First-principles data

compound	space group	system	functional	result
LiCuSc$_{2}$Se$_{4}$	I$\bar{4}$2m	-	r²SCAN	lowest Γ-point phonon frequency excluding acoustic modes (imaginary reported as negative) 60.26 1/cm
Li$_{3}$PSe$_{4}$ (lithium tetraselenophosphate)	Pmn2$_{1}$	at 1.5 GPa	GGA-PBEsol	lowest Γ-point phonon frequency excluding acoustic modes (imaginary reported as negative) 28.13 1/cm; average ε$_{∞}$ 5.451; directionally averaged long-wavelength refractive index 2.335